DFT results

With DFT (r2SCAN), we obtain for SiC in F-43m (in shear on (111) along [-1-12], other stresses relaxed) (remark: on a k-mesh that may miss the band edges) a theoretical band-gap energy under 0% shear deformation of 1.72 eV, a theoretical band-gap energy under 1.4% shear deformation of 1.63 eV, a theoretical band-gap energy under 3.5% shear deformation of 1.50 eV, a theoretical band-gap energy under 7% shear deformation of 1.26 eV, a theoretical band-gap energy under 10.5% shear deformation of 1.01 eV and a theoretical band-gap energy under 14% shear deformation of 0.74 eV. With DFT (r2SCAN), we obtain for decohesion at a (110) layer of germanium atoms substituting for silicon in Si in Fd-3m (1.19 Ge per nm² or 1 per 4 primitive cells of the plane, neutral cell, cut between atomic planes 1.92 Å apart) (remark: on a k-mesh that may miss the band edges) a theoretical band-gap energy at an unrelaxed cleavage opening of 0.25 Å of 0.74 eV, a theoretical band-gap energy at an unrelaxed cleavage opening of 0.45 Å of 0.68 eV, a theoretical band-gap energy at an unrelaxed cleavage opening of 0.65 Å of 0.54 eV, a theoretical band-gap energy at an unrelaxed cleavage opening of 0.72 Å of 0.48 eV, a theoretical band-gap energy at an unrelaxed cleavage opening of 0.9 Å of 0.31 eV and a theoretical band-gap energy at an unrelaxed cleavage opening of 1.4 Å of 0.00 eV.